First-principles data

CsRb(BF4)2 (space group R-3m) was studied in r2SCAN, where its electronic dielectric constant equals 1.84, its wavenumber of the softest optical phonon equals 52 1/cm, its highest Γ-point phonon frequency including LO–TO splitting equals 1131 1/cm and its reciprocal effective permittivity for polarons (1/ε∞ − 1/ε0) equals 0.333.

ScCa2AsO6 (space group P2_1/c) was studied in r2SCAN, where its electronic dielectric constant equals 4.01, its frequency of the softest optical mode at the Brillouin-zone center equals 139 1/cm, its highest Γ-point phonon frequency including LO–TO splitting equals 784 1/cm and its mean polar phonon frequency equals 251 1/cm.

Within r2SCAN, ScKTe2 (space group P3m1) is found to have an electronic dielectric constant of 6.48.

KWO2N (space group P4mm) was studied in r2SCAN, where its electronic dielectric constant equals 4.37, its frequency of the softest optical mode at the Brillouin-zone center equals 142 1/cm, its highest Γ-point phonon frequency including LO–TO splitting equals 1086 1/cm, its lowest polar transverse optical phonon frequency ωTO equals 142 1/cm and its birefringence Δn at zero frequency equals 4.40.

altaite (lead monotelluride) was studied in PBEsol, where its electronic dielectric constant equals 30.36, its frequency of the softest optical mode at the Brillouin-zone center equals 45 1/cm, its highest Γ-point phonon frequency including LO–TO splitting equals 112 1/cm, its mean Born dynamical charge on Pb equals 5.89 e and its largest principal refractive index equals 5.51. When it is measured, the electronic permittivity is 32.8.

potassium borofluoride (KBF4) (space group I4_1/amd) was studied in r2SCAN, where its electronic dielectric constant equals 1.76.

Within r2SCAN, NbTaNa2O6 (space group P2_1/c) is found to have an electronic dielectric constant of 5.14, a wavenumber of the softest optical phonon of -92 1/cm, a highest Γ-point phonon frequency including LO–TO splitting of 930 1/cm, a largest principal refractive index of 2.28 and a max. principal BEC of Ta of 8.78 e.

Within r2SCAN, sulvanite Cu3VS4 (space group P-43m) is found to have an electronic dielectric constant of 6.83, a frequency of the softest optical mode at the Brillouin-zone center of 93 1/cm, a highest Γ-point phonon frequency including LO–TO splitting of 460 1/cm and a reciprocal effective permittivity for polarons (1/ε∞ − 1/ε0) of 0.0072.

Within r2SCAN, Ti2O3(C2O4) (space group C2/m) is found to have an electronic dielectric constant of 4.32.

Within HSE06, Li2Rb2GeO4 (space group P-1) is found to have an electronic dielectric constant of 2.65, a frequency of the softest optical mode at the Brillouin-zone center of 52 1/cm and a highest Γ-point phonon frequency including LO–TO splitting of 800 1/cm.

GaLiCs2F6 (space group P-3m1) was studied in r2SCAN, where its electronic dielectric constant equals 2.18, its frequency of the softest optical mode at the Brillouin-zone center equals 47 1/cm, its highest Γ-point phonon frequency including LO–TO splitting equals 574 1/cm and its mean polar phonon frequency equals 69 1/cm.

Within r2SCAN, SnKAs (space group P6_3mc) is found to have an electronic dielectric constant of 8.81, a frequency of the softest optical mode at the Brillouin-zone center of 37 1/cm and a highest Γ-point phonon frequency including LO–TO splitting of 219 1/cm.